{"formula": "W(110) (clean surface)", "case": "reaction [C2H3O2]* + Hf(MeCp)2Me(OMe) → Me* + [C2H3O2]Hf(MeCp)2(OMe)* (Hf(MeCp)2Me(OMe) = methoxo(methyl)bis(methylcyclopentadienyl)hafnium) at a full inhibitor layer of acetic acid (bound by AcOH → C2H3O2* + ½ H2; 7.4 per nm²), less one molecule per cell,, 1.48 nm² surface unit cell", "xc": "rev-vdW-DF2//r²SCAN+rVV10", "remark": "not checked against measurements; from a constrained structure, not a true saddle", "transition-state level, with the zero of energy at the separated reactants [eV]": 4.53, "reaction barrier from the adsorbed state [eV]": 4.98}
{"formula": "β-Si₃N₄(0001) with NH₂ and NH coverages of 6.0 and 6.0 nm⁻²", "case": "etch step (*N)ZrF3 + HF(g) → *NH + ZrF4(g) (HF breaking the last Zr-N back bond; once the site has reacted with 2 HF; Zr in place of the reacting Si atom; the site also has a dative bond to *NH2), 1.50 nm² supercell", "xc": "rev-vdW-DF2//r²SCAN+rVV10", "remark": "r2SCAN+rVV10 missed its lab check on barriers", "transition-state energy minus the sum of the isolated reactant energies [eV]": 0.27, "Ea,rev (from adsorbed products) [eV]": 1.72, "overall activation barrier including desorption (largest uphill energy difference from any state to a later one) [eV]": 1.62}
{"formula": "amorphous Al₂O₃ with 7.2 OH per 100 Å² of surface", "case": "reaction [C2H3O2]* + Ru(EtCp)2 → EtCp* + [C2H3O2]Ru(EtCp)* (Ru(EtCp)2 = bis(ethylcyclopentadienyl)ruthenium) at a full inhibitor layer of acetic acid (bound by AcOH + OH* → C2H3O2* + H2O; 5.4 per nm²), 1.11 nm² surface unit cell", "xc": "r²SCAN+rVV10", "remark": "not checked against measurements; from a constrained structure, not a true saddle; one patch of a glass that a learned potential made; the reference layer relaxed to a lower form; the slab has a lower form", "transition-state level, with the zero of energy at the separated reactants [eV]": 4.35}
{"formula": "amorphous SiO₂ with 4.1 OH per 100 Å² of surface", "case": "reaction [CH2O3S]H* + RuO4 → [CH2O3S]ORuO2(OH)* at a full inhibitor layer of methanesulfonic acid (bound by MeSO3H + OH* → CH3SO3* + H2O; 3.4 per nm²), 1.45 nm² surface unit cell", "xc": "HSE06-D3(BJ)//r²SCAN+rVV10", "remark": "not checked against measurements; an unconfirmed saddle; one patch of a glass that a learned potential made; the slab has a lower form", "transition-state level, with the zero of energy at the separated reactants [eV]": 0.89, "reaction barrier from the adsorbed state [eV]": 1.46}
{"formula": "bare Cu(111)", "case": "reaction [C6H4N3]* + Hf(NMe2)4 → NMe2* + [C6H4N3]Hf(NMe2)3* (Hf(NMe2)4 = tetrakis(dimethylamido)hafnium) at a full inhibitor layer of benzotriazole (bound by benzotriazole → C6H4N3* + ½ H2; 4.7 per nm²), less one molecule per cell,, 1.48 nm² cell", "xc": "r²SCAN+rVV10", "remark": "not checked against measurements; an unconfirmed saddle", "transition-state level, with the zero of energy at the separated reactants [eV]": 1.55, "reaction barrier from the adsorbed state [eV]": 2.21}
{"formula": "Mo(110) (clean surface)", "case": "reaction [C4H9S]* + SiH3(NiPr2) → NiPr2* + [C4H9S]SiH3 (SiH3(NiPr2) = (diisopropylamino)silane) at a full inhibitor layer of butanethiol (bound by BuSH → C4H9S* + ½ H2; 5.9 per nm²), 1.54 nm² surface unit cell", "xc": "optB88-vdW//r²SCAN+rVV10", "remark": "not checked against measurements; from a constrained structure, not a true saddle", "transition-state level, with the zero of energy at the separated reactants [eV]": 7.45, "reaction barrier from the adsorbed state [eV]": 8.02}
{"formula": "Ru(0001) (clean surface)", "case": "reaction [C5H14NSi]* + HfCp(OMe)3 → OMe* + [C5H14NSi]Hf(C5H5)(OMe)2* (HfCp(OMe)3 = (cyclopentadienyl)trimethoxohafnium) at a full inhibitor layer of (dimethylamino)trimethylsilane (bound by SiMe3(NMe2) → SiC5H14N* + ½ H2; 1.9 per nm²), 1.57 nm² surface unit cell", "xc": "optB88-vdW//r²SCAN+rVV10", "remark": "not checked against measurements; an unconfirmed saddle", "transition-state level, with the zero of energy at the separated reactants [eV]": 1.40, "reaction barrier from the adsorbed state [eV]": 2.12}
{"formula": "clean TiN(100)", "case": "reaction Ru(chd)(CO)3 → Ru(chd)(CO)2* + CO* (Ru(chd)(CO)3 = tricarbonyl(1,3-cyclohexadiene)ruthenium) at a full inhibitor layer of butylphosphonic acid (bound by BuPO3H2 → PC4H10O3* + ½ H2; 5.6 per nm²), 1.78 nm² surface unit cell", "xc": "rev-vdW-DF2//r²SCAN+rVV10", "remark": "not checked against measurements; a surface atom is drawn up, over an unknown barrier; from a constrained structure, not a true saddle; its electronic state is in doubt", "transition-state level, with the zero of energy at the separated reactants [eV]": 8.81, "reaction barrier from the adsorbed state [eV]": 9.13, "transition-state energy difference between the inhibited and uninhibited surfaces (inhibited − uninhibited, each at its best site) [eV]": 9.28}
{"formula": "pristine amorphous HfO₂ surface", "case": "ligand transfer O* + NbF5 → O-NbF4* + F*, which hands F to a top Hf atom (originally bonded to 5 O), surface unit cell of 1.19 nm²", "xc": "ωB97M-V//r²SCAN+rVV10", "remark": "not checked against measurements; a higher saddle may lie on the way; one patch of a glass that a learned potential made", "relative energy of the transition state, with the separated reactants as zero [eV]": -3.45, "barrier height for the reverse reaction [eV]": 0.12}
{"formula": "amorphous SiO2 with one OH group to six Si (modelled as Si36O75H6)", "case": "reaction Si-O + H2O → Si-OH + H-O of one molecule with one Si-O bond, at one 1.61 Å bond picked as typical, with the attacked Si bonded to 4 O, and the leaving O to 2 Si at an angle of 171° to the bond", "xc": "PBE0-D3(BJ) on r²SCAN+rVV10 geometries", "remark": "barely checked against measurements; the glass is a bond-switching model; probably about 0.2 eV too low, to judge by coupled cluster on molecules", "energy of the activated complex relative to the free gas and the bare glass [eV]": 1.25, "Ea (from the molecule's lowest state next to the bond) [eV]": 1.57}